HSE12 predicts that RuAl2 (100) in No. 70 (d_slab = 3.5 Å) (remark: doubtful) has an electron work function of 3.69 eV.